{"formula": "tetragonal CrCoRu2", "sg": "P4/mmm, No. 123", "xc": "r²SCAN", "average Bader volume of Cr [Å³]": 9.7, "average Bader volume of Co [Å³]": 11.1, "average Bader volume of Ru [Å³]": 15.2}
{"formula": "WCo2Ni6", "sg": "C2/m", "xc": "r²SCAN", "EFG V_zz (W) [×10²¹ V/m²]": -1.68, "η of the EFG at W": 0.40, "EFG V_zz (Co) [×10²¹ V/m²]": -1.13, "η of the EFG at Co": 0.59, "Co quadrupolar coupling constant C_Q (absolute value) [MHz]": 11.5, "highest-frequency Co NQR line [MHz]": 2.37}
{"formula": "HfZr4Zn5", "sg": "P4/mmm", "xc": "r²SCAN", "stiffness coefficient c11 [GPa]": 155, "stiffness coefficient c12 [GPa]": 97.5, "stiffness coefficient c13 [GPa]": 98.2, "stiffness coefficient c33 [GPa]": 155, "stiffness coefficient c44 [GPa]": 80.4, "stiffness coefficient c66 [GPa]": 80.3}
{"formula": "rhombohedral CuSbSe2", "sg": "R3m, No. 160", "xc": "r2SCAN+rVV10", "number of electrons in occupied 3d states per Cu atom": 9.6, "copper 3d band centre (filled states only, Fermi level at zero) [eV]": -3.03, "number of electrons in occupied 5s states per Sb atom": 1.9, "antimony 5s band centre (filled states only, Fermi level at zero) [eV]": -9.01, "number of electrons in occupied 5p states per Sb atom": 2.7, "number of electrons in occupied 4p states per Se atom": 4.5}